When Sr5LaN4 (space group C2/m) is calculated with r2SCAN, the shortest distance from Sr to its first shell of neighbours is 2.515 Å and the longest distance from Sr to its first shell of neighbours is 2.781 Å.